DFT results

When Hf3TeSe5 [P31m, #157] is calculated with r2SCAN+D3(BJ), the D_calc is 7.388 g/cm^3, the ⟨dNN⟩ is 2.684 Å, the lattice parameter along the a axis is 6.561 Å, the c lattice constant is 6.378 Å and the ⟨d⟩ from the Hf site to its 6 NNs is 2.704 Å.
When Pt3Tl [Pm-3m, #221] is calculated with r²SCAN, the D_calc is 19.55 g/cm^3, the ⟨dNN⟩ is 2.873 Å, the lattice parameter along the a axis is 4.063 Å and the ⟨d⟩ from the Tl site to its 12 NNs is 2.873 Å.